DFT results

formula  case  theory  remark  result
gaseous SiMe2Br2  name: dibromodimethylsilane  r2SCAN-D4//ωB97X-D3(BJ)  not checked against measurements  ionization energy (adiabatic) 9.53 eV; EA_ad 0.45 eV; anion VDE 2.29 eV
gaseous AlHCl  name: chlorohydridoaluminium  r2SCAN-D4//ωB97X-D3(BJ)  -  ionization energy (adiabatic) 7.59 eV
gaseous CH3CH(CH2)NH2  -  ωB97M-V//ωB97X-D3(BJ)  not checked against measurements  adiabatic ionization energy (rearranged cation) 4.68 eV
gaseous NClBr2  name: dibromochloroamine  PBE0-D3(BJ)//ωB97X-D3(BJ)  not checked against measurements  ionization energy (adiabatic) 9.04 eV; vertical electron affinity 1.63 eV; EA_ad 2.63 eV; anion VDE 3.41 eV
gaseous ReO2H  name: hydridodioxorhenium  B2GP-PLYP-D3(BJ)//ωB97X-D3(BJ)  not checked against measurements; a ground state's spin is unsure  ionization energy (adiabatic) 9.10 eV; vertical electron affinity 2.34 eV; EA_ad 2.46 eV
gaseous Al(iPr)3  name: triisopropylaluminium  r2SCAN-D4//ωB97X-D3(BJ)  -  ionization energy (adiabatic) 7.36 eV
gaseous RhI  name: rhodium monoiodide  ωB97M-V//ωB97X-D3(BJ)  not checked against measurements; includes a large, rough spin-orbit shift; a ground state's spin is unsure  ionization energy (adiabatic) 8.28 eV
gaseous Zn(NC4H8)  name: (pyrrolidino)zinc  ωB97M-V//ωB97X-D3(BJ)  not checked against measurements  ionization energy (adiabatic) 7.02 eV
gaseous TiF(OH)2  name: fluorodihydroxotitanium  CCSD(T)//ωB97X-D3(BJ)  not checked against measurements  ionization energy (adiabatic) 7.97 eV; vertical electron affinity 0.30 eV
gaseous BMeBr  name: bromo(methyl)boron  B2GP-PLYP-D3(BJ)//ωB97X-D3(BJ)  -  ionization energy (adiabatic) 6.58 eV
gaseous MoCl4(NEtMe)  name: tetrachloro(ethylmethylamido)molybdenum  PBE0-D3(BJ)//ωB97X-D3(BJ)  not checked against measurements; the ion is at best metastable  ionization energy (adiabatic) 8.20 eV
gaseous GaF3  name: gallium trifluoride  ωB97M-V//ωB97X-D3(BJ)  not checked against measurements; unsure, as CCSD(T) disagrees  ionization energy (adiabatic) 13.82 eV